Computed values

Crystal; Symmetry; Case; Method; Remark; Result; measured
Cu2MgSiSe2Te2; C2; -; DFT-PBEsol; without LO-TO splitting; highest zone-center phonon 380 cm⁻¹; -
SrPdCu4; P-6m2; -; SCAN+rVV10; -; volume 15.9 Å³ per atom; -
trigonal TaV₅; #164; -; DFT-PBEsol; without LO-TO splitting; highest zone-center phonon 265 cm⁻¹; -
tetragonal LuSc₃Zn₂In₂; #107; -; PET-OMAD-S (machine-learned potential); -; volume 20.4 Å³ per atom; -
rhombohedral ordered IrSbTe₀.₂₅Se₀.₇₅; #146; -; DFT-PBEsol; -; electron effective mass 0.76 electron masses; -
tetragonal Hf₄RhZn; #123; biaxially strained by +3% in the (001) plane; DFT-PBEsol; -; lowest optical phonon at the zone centre (negative if imaginary) 57.18 cm⁻¹; -
rhombohedral Li₄CaAs₂; #166; -; DFT-r2SCAN; -; formation energy -1.01 eV per atom; -
hexagonal MgWN₂; #186; -; r2SCAN+SOC; -; electron effective mass 0.51 electron masses; -
Mo3WN4; P-6m2; -0.8% uniaxial strain along [11-20]; DFT-r2SCAN; -; "density of states within about 0.2 eV of the Fermi level 0.498 states/eV per atom; energy relative to the unstrained cell 1.078 meV/atom; uniaxial stress, positive in tension -4.419 GPa"; -
CdO; F-43m; -; DFT-PBEsol; -; formation energy -1.01 eV per atom; CdO (monteponite, Fm-3m): formation enthalpy = -61.7 kcal/mol (298 K)
Sc2NS; P63/mmc; -; DFT-PBEsol; -; bulk modulus 152 GPa; -
trigonal ordered Cd₀.₈₇₅Hg₀.₁₂₅S; #156; -; PET-MAD-S 1.6 (machine-learned potential); -; "shear modulus (Hill average) 14.56 GPa; Young's modulus (Hill average) 40.44 GPa; elastic constant C11 82.24 GPa; elastic constant C12 53.98 GPa; elastic constant C13 45.30 GPa; elastic constant C33 89.86 GPa"; -
tetragonal Nb₃Ni₂; #139; -; MACE-MPA-0 (machine-learned potential); -; formation energy -0.15 eV per atom; -
tetragonal NiAu₂In; #123; -; DFT-r2SCAN; -; "density of states within about 0.2 eV of the Fermi level 0.531 states/eV per atom; mean Fermi velocity 5.599 10⁵ m/s; Drude plasma energy (mean over directions) 5.963 eV; Drude plasma energy (in the basal plane) 6.410 eV; Drude plasma energy (along c) 4.949 eV; resistivity times mean free path, ρλ (mean over directions) 9.317 10⁻¹⁶ Ω m²"; -
rhombohedral Zn₇S₄Te₃; #160; -; r2SCAN+rVV10; doubtful: it includes the strain energy of another functional's geometry; formation energy -0.74 eV per atom; -
trigonal InGa₄AlSb₆; #156; -; MACE-MPA-0 (machine-learned potential); -; lowest optical phonon at the zone centre (negative if imaginary) 27.23 cm⁻¹; -
orthorhombic Nb₈Sn; #69; -; DFT-r2SCAN; -; density of states within about 0.2 eV of the Fermi level 1.001 states/eV per atom; -
monoclinic ordered WSe₀.₂₅Te₁.₇₅; #8; -0.8% [001] uniaxial strain; DFT-HSE06; -; calculated smallest direct gap 1.302 eV; -
monoclinic Ba₂AuIn₃; #8; -; r2SCAN+SOC; -; density of states within about 0.2 eV of the Fermi level 0.651 states/eV per atom; -
FrMnCl3; P63/mmc; -; r2SCAN+rVV10; not the ground state; largest spin moment on one atom 4.547 μB; -
hexagonal LiSrAs; #187; -; DFT-PBEsol; -; lowest optical phonon at the zone centre (negative if imaginary) 94.24 cm⁻¹; -
PtPdCu6; P4/mmm; -; DFT-HSE06; -; volume 12.8 Å³ per atom; -
monoclinic germanium ditelluride; #14; lattice fixed to that of SiTe₂; r2SCAN+rVV10; doubtful: the gap is so narrow that the bands may be crossed or inverted; calculated smallest direct gap 0.710 eV; -
tetragonal LuSc₃S₄F₄; #107; biaxially strained by +1.5% in the (110) plane; SevenNet-0+D3(BJ) (machine-learned potential); -; volume 14.3 Å³ per atom; -